HSE06 gives CsClF (space group I4/mmm) a calculated band gap of 4.77 eV.
HSE06 gives lithium tetraiodoaluminate (LiAlI4) (space group Pc) a calculated band gap of 4.53 eV.